Calculated properties

According to HSE06, a vanadium interstitial in rutile germania (No. 136) (most stable configuration on the diffusion path) (remark: the supercell may bias an open shell's anisotropy; not checked against measurements) has a lowest principal value of the elastic dipole (positive if it expands the crystal) (charge +2, Fermi level at the valence band top) of 12.1 eV, a middle principal value of the elastic dipole (positive if it expands the crystal) (charge +2, Fermi level at the valence band top) of 23.5 eV and a highest principal value of the elastic dipole (positive if it expands the crystal) (charge +2, Fermi level at the valence band top) of 39.5 eV.
According to harmonic transition-state theory on optB88-vdW//rev-vdW-DF2, the cleavage of adsorbed SiH4 to adsorbed SiH3 plus adsorbed H on Ni/Si-terminated NiSi(111) precovered to 1.9 dmap per nm² (1.54 nm² cell, dmap: 1-dimethylamino-2-propoxide) (remark: the same calculation in rev-vdW-DF2 missed its lab check on clean surfaces' barriers; the layer has a lower arrangement that the search missed) has a log10 of the reaction probability per collision from the gas (300 °C, if the layer doesn't block it) of -3.5.
At the rev-vdW-DF2 level, the band of the antisymmetric Hf-O stretch of OH bonded to two Hf (the lower in wavenumber of 2 such; one mode per cell) at the reacting site before the step O-HfCl3* + H2O → O-HfCl2(OH)* + HCl (earlier: HfCl4 binds at O-H and loses Cl as HCl) on amorphous HfO2 with 6.7 OH/nm² (1.2 nm² per periodic cell) (remark: not checked against measurements; one small patch, and a learned potential made the glass) shows an infrared intensity (per cell, field normal to the surface) of 25 km/mol.
According to HSE06 on r2SCAN geometries, an O atom (of a hydroxyl; neighbours Zn at 1.94 Å (which has 5 O), In at 2.13 Å (4 O); H at 0.977 Å; 0.98 Å from the defect) at interstitial H (charge -1; as a hydroxyl; nearest metals Zn at 2.3 Å, Zn at 2.4 Å, Ga at 2.6 Å, In at 2.6 Å and In at 3.0 Å) in amorphous InGaZnO_x (In/Ga/Zn molar ratio 1/3/2) (remark: such values missed their lab check; a learned potential made the glass; metals trap two of the electrons, and in HSE06 such forms are almost never as stable as charge +1) has a quadrupole coupling C_Q of ¹⁷O of 6.35 MHz and a field-gradient asymmetry η of 0.62.